Simulation summary

thoreaulite (SnTa2O6), F dopant on an O site (F_O), site 8f at 0.07 0.08 0.59, in the growth that favours it most | r2SCAN with HSE06 band edges (remark: further charges may be stable) | formation energy with Fermi level at valence band top (charge +1) -1.18 eV | formation energy with Fermi level at valence band top (charge 0) 1.43 eV
SrS3 (Aea2), As dopant on a S site (As_S), site 4a at 0 0 0.46 | HSE | transition level above valence band (0/-1) 0.94 eV | transition level below conduction band (0/-1) 1.09 eV
GeV2O6 (P-1) | r²SCAN | formation energy -2.3 eV/atom
(001) NbIr surface (Pmma), terminated by Nb over 2 Ir | r²SCAN | surface energy 2.5 J/m2